DFT results

## ZnFeSi₂O₆ (C2/c, No. 15)
r2SCAN+U results
one-dimensional r.m.s. amplitude of vibration of zinc atoms at 298 K: 0.087 Å
one-dimensional r.m.s. amplitude of vibration of iron atoms at 298 K: 0.080 Å
one-dimensional r.m.s. amplitude of vibration of silicon atoms at 298 K: 0.067 Å
one-dimensional r.m.s. amplitude of vibration of oxygen atoms at 298 K: 0.087 Å

## Rb₂Se₂O₇ (C2/c, No. 15)
r2SCAN results
one-dimensional r.m.s. amplitude of vibration of rubidium atoms at 298 K: 0.162 Å
one-dimensional r.m.s. amplitude of vibration of selenium atoms at 298 K: 0.136 Å
one-dimensional r.m.s. amplitude of vibration of oxygen atoms at 298 K: 0.185 Å

## AlTaO₄ (I4₁/a, No. 88)
r2SCAN results
one-dimensional r.m.s. amplitude of vibration of aluminum atoms at 298 K: 0.065 Å
one-dimensional r.m.s. amplitude of vibration of tantalum atoms at 298 K: 0.053 Å
one-dimensional r.m.s. amplitude of vibration of oxygen atoms at 298 K: 0.071 Å

## ordered BaSe₀.₇₅S₀.₂₅ (R3̄m, No. 166)
r2SCAN+rVV10 results
one-dimensional r.m.s. amplitude of vibration of barium atoms at 298 K: 0.100 Å
one-dimensional r.m.s. amplitude of vibration of selenium atoms at 298 K: 0.104 Å
one-dimensional r.m.s. amplitude of vibration of sulfur atoms at 298 K: 0.105 Å